Simulation summary

According to PET-OMat-S (machine-learned potential), ZrTiSi2 (zirconium titanium silicide) in No. 11 has a formation energy of -0.8 eV/atom. According to DFT-PBE, MgZr2TiBi2 intermetallic in No. 71 (biaxial ε∥ = +2%, (001) plane) has a density of states within about 0.2 eV of the Fermi level of 0.695 states/eV per atom, an energy relative to the unstrained cell of 7.281 meV/atom and a mean in-plane stress, positive in tension of 2.468 GPa. According to DFT-PBE, tetragonal strontium magnesium tungstate (+1.6% axial strain in the [001] direction) has an energy relative to the unstrained cell of 1.696 meV/atom and a uniaxial stress, positive in tension of 2.586 GPa. At the DFT-PBE level, Nb4AsP3 in No. 5 shows a shortest distance from Nb to its first shell of neighbours of 2.531 Å and a longest distance from Nb to its first shell of neighbours of 2.598 Å. According to DFT-r2SCAN, W5Ge4Si6 in Cm (-1% biaxial strain in the (001) plane) has a density of states within about 0.4 eV of the Fermi level of 0.137 states/eV per atom. At the DFT-r2SCAN level, Al2AsN in No. 123 (-1.5% axial strain in the [100] direction) shows a density of states within about 0.2 eV of the Fermi level of 0.111 states/eV per atom, an energy relative to the unstrained cell of 2.196 meV/atom and a uniaxial stress, positive in tension of -3.483 GPa. According to DFT (LDA), CdZnTe2 in P-4m2 has a volume of 31 Å³/atom. At the PET-OMat-S (machine-learned potential) level, Al3AsSb2 in No. 156 shows an elastic constant C44 of 25.47 GPa. According to DFT-PBE, AuCu3-type ScIn3 in Pm-3m (remark: without LO-TO splitting) has a highest zone-center phonon frequency of 178 cm-1. According to DFT-r2SCAN, Al2PAs in No. 6 (uniaxial ε_[010] = +1.6%, ε⊥ = 0) has a computed smallest direct gap of 1.709 eV. At the DFT-PBEsol level, Ru2FePb intermetallic in No. 225 shows a density of 12.70 g/cm³, a mean distance to the nearest neighbour of 2.703 Å, a lattice constant a of 6.243 Å and a mean distance from the Pb site to its 8 nearest neighbours of 2.703 Å. At the DFT-PBE level, Ba2Co3As2P2 in Ibam shows a lattice constant a of 10.98 Å, a lattice constant b of 13.98 Å and a lattice constant c of 5.335 Å. According to PET-MAD-S 1.6 (machine-learned potential), Zn2STe in No. 156 has a bulk modulus of 58 GPa. According to DFT-PBEsol, InGaAl2Se6 (indium gallium aluminum selenide) in No. 146 has a formation energy of -0.6 eV/atom. According to DFT (LDA), Li2AuAs (lithium gold arsenide) in No. 225 has a density of states within about 0.2 eV of the Fermi level of 0.286 states/eV per atom and a mean Fermi velocity of 9.527 10⁵ m/s. At the DFT-r2SCAN level, Mg2NiH4 in Cmmm shows a density of states within about 0.4 eV of the Fermi level of 0.133 states/eV per atom.